DFT results

Formula  Symmetry  Case  Functional  Remark  Substitutional energy [eV]
A15 CoV3  -  substitutional Pd on the Co site (Pd_Co), 1 out of 8  r2SCAN  -  0.14
Al4CuPd2  P4/mmm  substitutional Sn on the Al site (Sn_Al), 1 out of 16  PBEsol  -  0.84
ilmenite-type MgGeO3  R-3  Co substituting for Mg, 1 in 8  r2SCAN+rVV10  -  3.96
AlGaYLa  F-43m  substitutional Zn on the Al site (Zn_Al), 1 out of 16  PBEsol  -  0.10
SnCa2O4  Pbam  substitutional P on the O site (P_O) (4-fold site), 1 out of 16  HSE06  -  6.12
WTa2Zr2C5  C2/m  substitutional Ti on the Zr site (Ti_Zr), 1 out of 6  rev-vdW-DF2  doubtful: it includes the strain energy of another functional's geometry  0.22
Be4SeTe3  P-4m2  substitutional As on the Se site (As_Se), 1 out of 8  TPSS  doubtful: it includes the strain energy of another functional's geometry  2.01
AlTi3C2 MAX phase  -  substitutional P on the C site (P_C), 1 out of 16  HSE06  -  1.26
Mn5Si3-type Zr5Si3  P63/mcm  substitutional Ag on the Zr site (Ag_Zr) (8-fold site), 1 out of 20  r2SCAN  -  2.26
Sn3CoFe2  Cmmm  substitutional Pd on the Co site (Pd_Co), 1 out of 6  SevenNet-0 (machine-learned potential)  -  -0.40
NiMgO2  Pmmm  substitutional Cl on the O site (Cl_O) (next to 4 Mg and 2 Ni), 1 out of 24  r2SCAN  -  5.17
Zn3Pd2PtMg3  P-62m  substitutional Sn on the Zn site (Sn_Zn), 1 out of 9  PET-OMat-S (machine-learned potential)  -  0.06